Simulation summary

[hybrid DFT (HSE06)] VW2 [C2/m]: atomic volume = 14.9 Å^3/atom
[hybrid DFT (HSE06)] Mg2Pt [C2/c]: theoretical electronic band gap = 0.00 eV